{"compound": "OH-terminated amorphous SiO2 (4.1 OH nm⁻²)", "system": "reaction O-H* + MoCl5 → O-MoCl4* + HCl at a full inhibitor layer of dichlorodimethylsilane (bound by SiMe2Cl2 + H* → SiC2H6Cl* + HCl; 2.8 per nm²), 1.45 nm² cell", "method": "HSE06-D3(BJ)//r2SCAN+rVV10", "remark": "not checked against measurements; one patch of a glass that a learned potential made; the slab has a lower form", "transition-state energy referenced to the reactants at infinite separation [eV]": 0.66, "ETS − EIS, with the adsorbed state as initial state (IS) [eV]": 1.31, "inhibitor-induced shift in transition-state energy (inhibited minus uninhibited surface, each at its best site) [eV]": 1.17, "energy of the adsorbed products relative to the separated reactants [eV]": 0.29, "overall energy change of reaction from isolated reactants to isolated products [eV]": 0.05}